TeSe2 [C2/m]
functional: r2SCAN+D3(BJ)
a-axis length: 6.814 Å
b: 3.941 Å
c: 12.54 Å
crystal density: 5.723 g/cm³
mean nearest-neighbour distance: 2.816 Å
average distance d_avg from Te to the 6 nearest atoms: 2.817 Å